Calculated properties

With r2SCAN, we obtain for Cu on Ge's site in rutile GeO2 [P42/mnm] (net spin 2 μB at charge -1 and 1 μB at charge -2) (remark: such barriers missed their lab check, and real ones can be far lower) a classical barrier to electron trapping by the defect in charge state -1, from configuration-coordinate curves of 0.05 eV, a Marcus barrier for electron capture in charge state -1 of 0.05 eV, a classical hole capture barrier at charge -2 from the configuration coordinate diagram of 0.68 eV and a Marcus barrier for hole capture in charge state -2 of 0.64 eV.